First-principles data

transition-state theory on ωB97M-V//r²SCAN+rVV10 gives H2O adsorbed on a full inhibitor layer of 2,2,6,6-tetramethyl-3,5-heptanedione (enol) (bound by Hthd + OH* → C11H19O2* + H2O; 1.4 per nm²) on amorphous SiO2 with 4.1 OH per 100 Å² of surface (lateral cell area: 1.45 nm²) (remark: r2SCAN+rVV10 missed its lab check on layers' densities and losses; one patch of a glass that a learned potential made; the reference surface relaxed to a lower form; the slab has a lower form) a Arrhenius activation energy of molecular desorption (250 °C) of 0.33 eV, a log10 of the rate constant of molecular desorption in s⁻¹ (150 °C) of 11.4, a log10 of the rate constant of molecular desorption in s⁻¹ (250 °C) of 12.2, a log10 of the rate constant of molecular desorption in s⁻¹ (350 °C) of 12.7 and a log10 of the rate constant of molecular desorption in s⁻¹ (450 °C) of 13.0.

transition-state theory on HSE06-D3(BJ)//r²SCAN+rVV10 gives tricarbonyl(trimethylenemethane)ruthenium adsorbed on a full inhibitor layer of butanoic acid (bound by nPrCOOH + NH2* → C4H7O2* + NH3; 4.3 per nm²), less one molecule per cell, on amorphous Si3N4 with 4.3 NH2 and 4.3 NH per 100 Å² of surface (lateral cell area: 1.16 nm²) (remark: not checked against measurements; one patch of a glass that a learned potential made; the slab has a lower form; with estimated vibrations) a Arrhenius activation energy of molecular desorption (250 °C) of 0.50 eV, a log10 of the rate constant of molecular desorption in s⁻¹ (150 °C) of 11.6 and a log10 of the rate constant of molecular desorption in s⁻¹ (250 °C) of 12.8.